Simulation summary

Within DFT (r2SCAN), Pb3Sb (Cmcm) is found to have a volume of 31.1 Å³ per atom.

K3H (P-3m1) was studied in phonons alone in r²SCAN, at 300 K, where its mean free path of conduction electrons at 300 K with the r2SCAN meta-GGA equals 45.7 nm.

Within hybrid DFT (HSE06), Ce2SbON (I-4m2) is found to have a computed band gap Eg of 0.30 eV.

Within r²SCAN+rVV10, Th3Zr2BBi3 (P63/mcm) is found to have a magnetic moment of 0.00 μ_B/atom.

Within DFT (r2SCAN), Cu2ThP2 (P-3m1) is found to have a heat of formation of -0.88 eV atom⁻¹.

ZnMgCl4 (I-4) was studied in rev-vdW-DF2, where its ρ equals 2.47 g/cm³ and its signed distance to the hull of all other phases (positive above) equals 56 meV atom⁻¹.

γ′-GaSe (R-3m) was studied in optB88-vdW, where its heat of formation equals -0.58 eV atom⁻¹. Experiment gives GaSe (phase not stated) a formation enthalpy of -146.4 kJ/mol, or -0.7587 eV/atom (298 K).

Zr2SrBa2O7 (I4/mmm) was studied in DFT (r2SCAN), where its ρ equals 5.76 g/cm³, its signed distance to the hull of all other phases (positive above) equals 42 meV atom⁻¹ and its cohesive energy Ec equals 6.55 eV atom⁻¹.